Task: estimate the ωB97M-V//ωB97X-D3(BJ) result for the gas-phase abstraction SiH(N(CH3)2)3 + O → SiH(N(CH2)(CH3))(N(CH3)2)2 + OH (remark: this method missed its lab check on activation energies).
Answer: activation enthalpy at 298 K (from separated reactants, triplet path) -6.7 kJ/mol